We ran DFT (r2SCAN) on Au4SiO4 in P42/n and found that its compression modulus is 90 GPa.

We ran DFT (r2SCAN) on LaPdCuSi2 in I-4m2 and found that its modulus of elasticity in shear is 65 GPa and its modulus of elasticity is 166 GPa.